{"compound": "LaPt2Au2", "space_group": "Immm", "method": "PBEsol", "polycrystalline shear wave velocity [km s⁻¹]": 1.138, "Debye temperature Θ_D from the average sound velocity [K]": 142.3}
{"compound": "BaMgSeSO8", "space_group": "R3", "method": "r2SCAN", "polycrystalline shear wave velocity [km s⁻¹]": 2.898, "Debye temperature Θ_D from the average sound velocity [K]": 404.8}
{"compound": "Fe2PtCo4Ni2", "space_group": "C2/m", "method": "EAM (force field)", "polycrystalline shear wave velocity [km s⁻¹]": 2.193, "Debye temperature Θ_D from the average sound velocity [K]": 327.0}
{"compound": "ordered Ge0.5Sn0.25Si0.25O2", "space_group": "P-1", "method": "rigid-ion Morse (force field)", "polycrystalline shear wave velocity [km s⁻¹]": 4.907, "Debye temperature Θ_D from the average sound velocity [K]": 761.9}